ordered AlP0.75As0.25 (space group P-4m2) by PBEsol on HSE06 bands + SOC => electron mobility averaged over all directions at 300 K 670.2 cm²/(V s), electron mobility in the ab plane at 300 K 575.5 cm²/(V s), electron mobility parallel to c at 300 K 859.5 cm²/(V s), mean μe in the strained plane at 300 K 575.5 cm²/(V s), electron drift mobility at 300 K, perpendicular to the strain plane 859.5 cm²/(V s)
delta-Ni2Al3 (space group P-3m1), -3% [11-20] uniaxial strain, lateral dimensions fixed by r2SCAN+rVV10 => calculated Eg 0.00 eV
NiRhHg3Mg (space group C2/m) by HISS => density of states within about 0.4 eV of the Fermi energy 0.300 states/eV per atom, Mg4RhNi–Hg4RhNi mixing energy (I422 endmembers as reference) -45.49 meV per atom
ordered CdS0.25Se0.75 (space group P3m1) by DFT (PBEsol) => mean atomic volume 27.2 Å³/atom
AuCa2O2Br (space group R-3m), -3% biaxial strain parallel to (0001) by DFT (r2SCAN) => frequency of the lowest Γ-point optical mode (negative values denote imaginary frequencies) 73.12 1/cm, mean electronic dielectric constant ε∞ 4.166, mean long-wavelength refractive index 2.041, birefringence n∥ − n⊥ relative to the optic axis -0.066
Al4CuTi (space group P4/mmm) by MACE-MPA-0 (machine-learned potential) => modulus of rigidity (Hill average) 31.20 GPa, E_VRH 83.93 GPa, C11 106.7 GPa, C12 91.10 GPa, C13 74.07 GPa, C33 121.2 GPa
Rb4H4TeSSe2 (space group Cm) by HSE12s => average electron effective mass 0.37 mₑ
Zn3Hg2S2Te3 (space group Imm2), +2% [100] uniaxial strain, lateral dimensions fixed by hybrid DFT (HSE06) => calculated Eg^dir 0.752 eV, strain-induced change in total energy 2.902 meV per atom, σ (uniaxial, tension positive) 1.664 GPa